TaW3Ir4 [Pmm2]; DFT (r2SCAN); modulus of rigidity 166 GPa; Young's modulus 429 GPa
Hf9Si8N16 [P63/mcm]; DFT (r2SCAN); modulus of rigidity 95 GPa; Young's modulus 241 GPa
Zr2N2Te [P63/mmc]; DFT (r2SCAN); modulus of rigidity 66 GPa; Young's modulus 171 GPa
Ba3Bi2O [Cmcm]; r²SCAN+rVV10; modulus of rigidity 19 GPa; Young's modulus 47 GPa
Cu3Au-type MgPt3; DFT (PBEsol); modulus of rigidity 92 GPa; Young's modulus 242 GPa
NaGe2N3 [Cmc21]; DFT (r2SCAN); modulus of rigidity 86 GPa; Young's modulus 216 GPa
TiNi6Pt4ZnAl8 [I-4]; DFT (r2SCAN); modulus of rigidity 51 GPa; Young's modulus 141 GPa
Hf2Sn [P63/mmc]; DFT (r2SCAN); modulus of rigidity 60 GPa; Young's modulus 155 GPa
Cu2ZnSiSe4 [P-42m]; DFT (r2SCAN); modulus of rigidity 31 GPa; Young's modulus 81 GPa
zinc bromide [R-3m]; r²SCAN+rVV10; modulus of rigidity 13 GPa; Young's modulus 33 GPa
BeSiAs2 [P-4m2]; r²SCAN+rVV10; modulus of rigidity 65 GPa; Young's modulus 155 GPa
K2NiF4-type barium orthostannate; DFT (r2SCAN); modulus of rigidity 56 GPa; Young's modulus 144 GPa